DFT results

LaCoNiAs<sub>2</sub>(100) (space group P4/nmm, No. 129), NSP calculation / r²SCAN / E<sub>vac</sub> − E<sub>F</sub> 3.93 eV
cubic Laves phase CaPt<sub>2</sub>(331) / r²SCAN / E<sub>vac</sub> − E<sub>F</sub> 3.42 eV
Sc<sub>4</sub>Bi<sub>2</sub>O(001) (space group I4/mmm, No. 139) / r²SCAN / E<sub>vac</sub> − E<sub>F</sub> 2.89 eV
Hf<sub>2</sub>ZrO(130) (space group Cmmm, No. 65) / r²SCAN / E<sub>vac</sub> − E<sub>F</sub> 4.22 eV
La<sub>2</sub>IrAu(001) (space group P2<sub>1</sub>/m, No. 11) / r²SCAN / E<sub>vac</sub> − E<sub>F</sub> 2.25 eV
Nb<sub>8</sub>Fe(100) (space group Fmmm, No. 69), NSP calculation / r²SCAN / E<sub>vac</sub> − E<sub>F</sub> 4.44 eV
Sc<sub>4</sub>GeTe<sub>3</sub>(201) (space group Cmmm, No. 65) / r²SCAN / E<sub>vac</sub> − E<sub>F</sub> 3.53 eV
CaPtCd (space group Pnma), (100) surface / r²SCAN / E<sub>vac</sub> − E<sub>F</sub> 2.81 eV
Ca<sub>2</sub>PtN<sub>2</sub>(011) (space group Immm, No. 71) / r²SCAN / E<sub>vac</sub> − E<sub>F</sub> 1.95 eV
SrPdIn<sub>2</sub>(010) (space group Cmcm, No. 63) / r²SCAN+rVV10 / E<sub>vac</sub> − E<sub>F</sub> 2.71 eV
C40 TiSi2 (space group P6222), (11-20) surface / r²SCAN / E<sub>vac</sub> − E<sub>F</sub> 3.80 eV; vs lab value: TiSi2 (Fddd): work function 3.95 eV
Ni<sub>2</sub>HfSb(10-10) (space group P6<sub>3</sub>/mmc, No. 194), NSP calculation / r²SCAN / E<sub>vac</sub> − E<sub>F</sub> 4.85 eV
SbTe<sub>2</sub>(01-11) (space group P-3m1, No. 164) / r²SCAN+rVV10 / E<sub>vac</sub> − E<sub>F</sub> 4.76 eV
HfCo<sub>2</sub>Si<sub>2</sub>(103) (space group I4/mmm, No. 139), NSP calculation / r²SCAN / E<sub>vac</sub> − E<sub>F</sub> 4.55 eV
MoCr<sub>2</sub>(211) (space group Fd-3m, No. 227), NSP calculation / r²SCAN+rVV10 / E<sub>vac</sub> − E<sub>F</sub> 4.44 eV
BiIn<sub>3</sub>Te<sub>2</sub>(01-12) (space group P-3m1, No. 164) / r²SCAN+rVV10 / E<sub>vac</sub> − E<sub>F</sub> 4.29 eV